Computed values

Task: estimate the r²SCAN result for C4H5N3O2 (P1) (+2% uniaxial strain along [010], other dimensions held).
Answer: average electron effective mass 3.00 m₀

Task: estimate the GGA-PBEsol result for In2AlGaSe6 (P1) (+2.25% [001] uniaxial strain, lateral dimensions fixed).
Answer: average electron effective mass 0.13 m₀

Task: estimate the r²SCAN+rVV10 result for trigonal Mo$_2$SeTe$_7$W$_2$ (P3m1, no. 156) (uniaxial strain ε = -1% along [1$\bar{1}$00]).
Answer: average electron effective mass 0.75 m₀

Q: What does TASK give for Mg3Zn3S2Se4 (P3m1)?
A: The average electron effective mass is 0.24 m₀.

Q: What does r²SCAN give for CdZn3Se3Te (R3m)?
A: The average electron effective mass is 0.11 m₀.

Q: What does r²SCAN+D3(BJ) give for monoclinic C$_8$H$_6$N$_2$S$_6$ (P2$_1$/c, no. 14)?
A: The average electron effective mass is 0.79 m₀.

Q: What does GGA-PBEsol give for orthorhombic O$_3$SrZn$_2$ (Immm, no. 71)?
A: The average electron effective mass is 0.27 m₀.

Task: estimate the r²SCAN result for monoclinic Rb$_2$S$_4$Sn$_2$Sr (C2/m, no. 12) (+2% biaxial strain parallel to (001)).
Answer: average electron effective mass 0.44 m₀

Q: What does HSE give for rhombohedral CoSiV (R$\bar{3}$m, no. 166) (remark: doubtful)?
A: The average electron effective mass is 3.09 m₀.

Q: What does r²SCAN give for monoclinic In$_2$MgSe$_2$Te$_2$ (C2, no. 5)?
A: The average electron effective mass is 0.19 m₀.

Task: estimate the GGA-PBEsol result for triclinic CdCu$_2$Ga$_2$S$_6$Zn (P1, no. 1) ((001)-plane biaxial strain: +2.4%, cell clamped out of plane) (remark: doubtful: the gap is so narrow that the bands may be inverted).
Answer: average electron effective mass 0.09 m₀

Task: estimate the HSE06+D3 result for monoclinic C$_{18}$H$_{10}$F$_2$N$_2$ (P2$_1$/c, no. 14) (remark: doubtful).
Answer: average electron effective mass 2.60 m₀

Task: estimate the revTPSS result for monoclinic Cs$_2$InSb (P2$_1$/m, no. 11) (uniaxial strain ε = -0.5% along [010]) (remark: doubtful).
Answer: average electron effective mass 0.98 m₀

Q: What does DFT-LDA give for Ge3SiC4 (P-6m2)?
A: The average electron effective mass is 0.34 m₀.

Task: estimate the r²SCAN result for Ba3Zr2O7 (I4/mmm).
Answer: average electron effective mass 0.55 m₀

Q: What does DFT-LDA give for SrSn2Te3 (P-3m1)?
A: The average electron effective mass is 0.16 m₀.

Task: estimate the WC result for MgAg2SiSSe3 (Cm).
Answer: average electron effective mass 0.14 m₀

Q: What does r²SCAN give for cubic Ge$_2$O$_6$SnTi (Fm$\bar{3}$m, no. 225)?
A: The average electron effective mass is 0.31 m₀.

Q: What does rVV10 give for C9Fe3O9Te2 (P-1) (at 0.5 GPa) (remark: doubtful)?
A: The average electron effective mass is 4.35 m₀.

Q: What does rev-vdW-DF2 give for NiN4H6O4 (C2/m) (at 2 GPa) (remark: doubtful)?
A: The average electron effective mass is 1.94 m₀.

Task: estimate the MS1 result for tetragonal Na$_2$O$_4$SbTl (I$\bar{4}$2m, no. 121).
Answer: average electron effective mass 0.89 m₀

Q: What does HSE give for rhombohedral I$_3$InK (R3, no. 146)?
A: The average electron effective mass is 0.43 m₀.

Q: What does r²SCAN+D3(BJ) give for orthorhombic Mo$_3$S$_6$Se$_2$W (Imm2, no. 44) (pressurized to 2 GPa)?
A: The average electron effective mass is 0.62 m₀.

Task: estimate the HSEsol result for monoclinic Ga$_2$O$_7$Si$_2$ (C2/m, no. 12).
Answer: average electron effective mass 0.39 m₀

Task: estimate the r²SCAN result for Sr3CaO12 (C2).
Answer: average electron effective mass 1.40 m₀

Q: What does rSCAN give for monoclinic Hf$_2$O$_8$Pb$_2$Zr (C2/m, no. 12) (remark: doubtful)?
A: The average electron effective mass is 1.04 m₀.

Q: What does DFT-LDA give for NaCu2VS4 (P-42m)?
A: The average electron effective mass is 2.77 m₀.

Q: What does DFT-LDA give for monoclinic I$_6$MgSr$_2$ (C2/m, no. 12)?
A: The average electron effective mass is 0.34 m₀.

Task: estimate the TASK result for CaBeAsH (P3m1).
Answer: average electron effective mass 0.51 m₀

Task: estimate the EV93 result for corundum-type In2O3 (R-3c) (-4.5% uniaxial strain along [1-100], other dimensions held).
Answer: average electron effective mass 0.21 m₀
In experiments on unstrained In2O3 (Ia-3), the electron mass is 0.3 m_e (crystalline).

Task: estimate the r²SCAN+rVV10 result for hexagonal O$_3$U (P6/mmm, no. 191) (remark: doubtful).
Answer: average electron effective mass 1.91 m₀

Q: What does r²SCAN give for AcCuTeO6 (P312)?
A: The average electron effective mass is 1.45 m₀.